First-principles data

With r²SCAN, we obtain for cleavage through a sheet of Te on Ru sites in the (0001) plane of Ru (P63/mmc) (3.95 Te per nm² or 1 per 4 primitive cells of the plane, neutral cell, cut between atomic planes 2.13 Å apart) (remark: this method missed its lab check) a relaxed ΔW_sep per Te atom (bulk-to-surface E_seg, negative if embrittling) of -2.98 eV and a relative shift of the relaxed separation work from the pure-crystal value of -32.9 %. Calculations on an aluminum–vacancy defect pair (Al(Si)–V(O)) in alpha-quartz SiO2 (total magnetic moment 1 μB for q = 0 and 0 μB for q = -1) with HISS (remark: one charge is never the lowest (negative U)) yield an offset ΔQ of the potential energy curve minima for charge states 0 and -1 of 2.87 amu^½ Å and a largest single-atom relaxation between charge states 0 and -1 of 0.38 Å. Calculations on a vacancy–fluorine defect pair (V(Ge)–F(i)) in Ge (total magnetic moment 2 μB for q = -1 and 1 μB for q = -2) with DD-r2SCAN (remark: the spin is unsure; one vibration describes it poorly; from an extrapolated curve; such barriers missed their lab check, and real ones can be far lower) yield a Marcus barrier for hole capture in charge state -2 of 0.19 eV. With RPBE, we obtain for a single Al adatom at a B step (with a triangular microfacet), with Zn in every second site of its edge, of Al(111) (remark: the same calculation in r2SCAN+rVV10 missed its lab check on barriers; the adatom is metastable, as it's lower once it enters or rearranges the surface; the added element's arrangement is assumed) an upper-terrace surface diffusion activation energy, hop mechanism of 0.010 eV, a step-edge diffusion barrier (hopping along the step's foot) of 0.325 eV, a descent saddle-point energy for the hop mechanism, relative to the upper-edge adsorption site of 0.196 eV, a ΔEES for the hopping mechanism, ETS(descent) − ETS(terrace) of 0.186 eV, an Ea for step descent by exchange (initial state at the upper step edge) of 0.196 eV and an additional step-edge barrier for exchange descent, taken as descent saddle energy minus terrace saddle energy of 0.186 eV. Calculations on a Ga vacancy near the interface of Al2SiO5 on GaN(0001) (4.1 Å into the GaN from interface 2, the N face, (000-1), of GaN against Al2SiO5, at a site bonded to 4 N) with HSE06 (remark: one site in one model; a metastable level; this method missed its lab check; includes rebonding) yield a vertical transition level relative to the valence band maximum of GaN, q = +1 → 0 of 1.86 eV, a Franck-Condon shift in the final state of the +1 → 0 charge transition of 0.89 eV, a vertical transition level relative to the valence band maximum of GaN, q = 0 → +1 of 0.24 eV, a Franck-Condon shift in the final state of the 0 → +1 charge transition of 0.73 eV and a total mass-weighted displacement, +1/0 of 7.5 amu^½ Å. With rev-vdW-DF2, we obtain for an ordered monolayer of the thiol C4H10S (R-SH → RS* + ½ H2, R = butyl) on adsorbate-free θ-phase TaN(0001) with Ta as the top layer (2-molecule cell, 5.38 molecules/nm²) (remark: this kind of calculation missed its lab check; such tilts were far too large) a mean polar angle of the tail axes w.r.t. the surface normal of 25.5 °. With r2SCAN+rVV10 on rev-vdW-DF2 geometries, we obtain for an ordered monolayer of the sulfonic acid C18H38O3S (R-SO3H → RSO3* + H*, R = octadecyl, H* on a surface anion) on bare rutile TiO2(110) (2.61 molecules per nm², 1 per cell) (remark: not checked against measurements; sensitive to the slab's thickness) a monolayer formation energy per molecule from the uncoated substrate and the vapor (negative values favorable) of -3.82 eV. With G0W0@r2SCAN + r2SCAN relaxation energies, we obtain for Au on Al's site in YAG (Y3Al5O12) (Ia-3d) (on the 24d site with 4 O neighbours at a mean 1.77 Å) (remark: spin-orbit coupling matters here, and is left out; less sure for a partly filled d or f shell; the host's gap may be too narrow; not converged with the cell's size; not checked against measurements) a donor level (+1/0) above Ev of 1.95 eV, an acceptor ionization energy (0/-1) of 3.23 eV and a double acceptor level (-1/-2) above Ev of 3.94 eV.